DFT results

According to PBE0-D3(BJ)/SMD//B3LYP-D4 with no outer waters, the aqueous conversion of [Ce(NO3)(H2O)7]²⁺ (capped square antiprismatic, doublet, ligand bound by 2 O) to [Ce(NO3)(H2O)8]²⁺ (capped square antiprismatic, doublet, ligand bound by 1 O) (balanced by liquid water; ligand, in any protonation state: nitrate) (remark: not checked against measurements) has a standard ΔG at 25 °C of 13.3 kJ mol⁻¹.
At the r²SCAN on HSE06 geometries level, Tc_Si in β-Si₃N₄ (charge +2, spin 1/2, about Cs symmetry, nucleus: Si with 4 N at 1.70 to 1.81 Å, 3.09 Å from the atom with the most spin, mean of 2 alike) shows a Voronoi spin population of the atom of 0.008 electrons.
According to PBE0-D3(BJ) on r²SCAN+rVV10 geometries, the reaction Si-O + H2 → Si-H + H-O of one molecule with one Si-O bond in amorphous SiO2 of low density (at one 1.61 Å bond picked as typical, with the attacked Si bonded to 4 O, and the leaving O to 2 Si at an angle of 125° to the bond) (remark: not checked against measurements; the glass is a bond-switching model) has a ΔE(free molecule + empty glass → pre-reaction complex) of -0.06 eV.
At the r²SCAN molecular dynamics level, one impact of a neutral 50 eV Ar atom on bare MgO(100) (incident along the normal, aimed at a point 0.1 Å from the middle of the widest gap between the top atoms, on a line that passes 1.40 Å from O at the top and 1.45 Å from Mg at the top, slab at 0 K) (remark: not checked against measurements; one trajectory, not a mean) shows a relaxed depth of the remaining Ar relative to the host's highest atom, positive below of -0.4 Å, a distance from the Ar that stays to the nearest Mg atom (after relaxing) of 2.39 Å, a number of bonds of the slab remaining broken among retained atoms, after relaxation of 6 and a number of bonds newly made in the slab between the atoms left, after relaxation of 0.00.
According to r²SCAN+rVV10, polar orthorhombic HfO₂ (space group Pca2_1) with 6.25% of the cations replaced by Y and 6.25% by P (zero external stress, random alloy modelled by one Hf₂₈Y₂P₂O₆₄ SQS) (remark: not checked against measurements) has a mean high-frequency relative permittivity of 4.52.
At the r²SCAN+rVV10 level, a single iron atom on the (111) face of iridium shows a d_min(adatom–Ir) at the lowest-energy adsorption site of 2.42 Å, a height above the topmost atom of the clean surface at the most stable adsorption site of 1.83 Å, a Bader charge at the most stable site of 0.68 e, a size of the adatom's Hirshfeld spin moment at its lowest-energy binding site of 3.56 Bohr magnetons and an E_hcp − E_fcc of -0.063 eV.
According to PBEsol ΔSCF on r²SCAN+rVV10 geometries, a surface Ga atom (bonded to 5 O; 1.7 Å below the adsorbate-free surface's top heavy atom) beside reacted SiHMe3 (split into C3H9Si (on O) and H (on Ga)) on bare β-Ga2O3(010) (coverage 0.73 per nm²) (remark: its lab check passed, but had no case like this; the surface is metastable, as it has a lower form; other products may be lower) has a Ga 2p3/2 core-level shift with respect to the substrate line of 0.06 eV.
According to LDA on r²SCAN+rVV10 geometries, a short-circuited TaC(001)/Hf₀.₅Zr₀.₅O₂(001)/TaC(001) heterostructure with Hf₀.₅Zr₀.₅O₂ in the polar orthorhombic phase (Pca2_1) (t_FE = 8 cation layers, ordered cations, B1-TaC strained to the FE lattice, abrupt monodomain model, P vs. cubic fluorite) (remark: not checked against measurements; the electrode is strained by up to 5.3%) has an electric field across the film thickness (negative when opposing the polarisation) of -8.0 MV/cm.
According to DFT (PBEsol), diffusion of the pair of substitutional C and a vacancy on Si sites along the Σ11 (113)[1-10] symmetric tilt grain boundary in fluorite NiSi2 (remark: not checked against measurements; the defect's lowest form includes an antisite, and might come apart) has a migration energy barrier in the [1-10] direction of 1.75 eV, a migration energy barrier in the [33-2] direction of 3.00 eV, a lowest-direction migration energy relative to bulk of 0.31 eV and a migration barrier in the easiest direction minus the bulk's, plus the segregation energy of -1.27 eV.
At the rev-vdW-DF2 level, the elementary step Si₂H₆_ad → 2 SiH₃_ad on Mo(321) with a Si precoverage of 5.4 × 10¹⁴ atoms/cm² (supercell area of 1.11 nm²) (remark: this method missed its lab check on clean surfaces' barriers; an adsorbate has partly split; it may split as it lands; the barrier may be far too high, as the top wasn't joined to the reactant; no saddle, as the path falls straight to the products; further bonds break past the saddle) shows a maximum energy along the proposed reaction path, relative to the adsorbed reactant of 0.87 eV.
At the HISS level, a Ge dangling bond (backed by two Ge and one O) with Sb in place of the Ge near the interface of Al2O3 on Ge(001) (0.8 Å into the Ge from interface 1, the upper (001) face of Ge against Al2O3) (remark: one site in one model; the same calculation in HSE06 missed its lab check) shows a Fermi energy relative to the Ge VBM at which charge states 0 and -1 are equally stable of 0.83 eV.
According to r2SCAN meta-GGA, C-substituted AlSb (F-43m, 1.56% C occupancy on the Al site, 2.7×10²⁰ cm⁻³) (without spin-orbit coupling, r2SCAN+rVV10 cell size and shape kept as before doping, periodically spaced neutral dopants) (remark: not checked against measurements) has a VBM energy of the doped crystal relative to the pristine VBM, after alignment at the host cores of 0.005 eV, an unfolded weight at the valence band edge E_v of 98 %, an atom-projected weight of C at the valence band edge E_V of 0.3 %, a change in CBM energy due to doping, with the host atom cores as reference of -0.007 eV, a remaining spectral weight at the bottom of the conduction band of 89 % and a C character of the CBM of 2.8 %.
At the HSE06 hybrid DFT level, interstitial Ga near the a-Al₂O₃/a-InGa₃Zn₂O₈ interface (6.7 Å into the amorphous InGa3Zn2O8 from interface 1, bonded to 5 O at charge +3) (remark: one site in one model; shallow levels aren't counted; includes a wider rearrangement of the stack; the defect moves or rebonds away from this site) shows a stable charge q between the valence and conduction band edges of a-InGa₃Zn₂O₈ of 3 e.
According to r2SCAN meta-GGA, interstitial C in MoN in Pnma (another low site, C takes a site of N and pushes that atom out, C next to 6 Mo, host N displaced off the lattice sites, 0.07 Å from the nearest ideal N site) (remark: not checked against measurements) has an energy above the r2SCAN most stable configuration, 6-fold Mo-coordinated C with host N shifted from its lattice positions, ZPE not included of 0.05 eV.
At the DFT (PBEsol) level, the band of the rock of CH3 bonded to N (the 3rd highest in wavenumber of 3 such; one mode per cell) at the reacting site after the step SiMe3(NMe2) → SiMe3* + NMe2* on clean (111) surface of copper (0.9 nm² surface cell) (remark: not checked against measurements; the product may have lower forms) shows an I_IR per cell (E ⊥ surface) of 0.0 km/mol.
According to DFT (PBEsol), tin at the Σ9 (114)[1-10] symmetric tilt grain boundary in fcc rhodium (solute coverage of one atom per 1.23 nm²) (remark: only its sign in r2SCAN was checked against measurements; the fracture surfaces are metastable) has a Rice-Wang embrittlement energy per solute atom, signed negative for embrittlers and positive for cohesion enhancers, solute not redistributed after cleavage of -0.29 eV.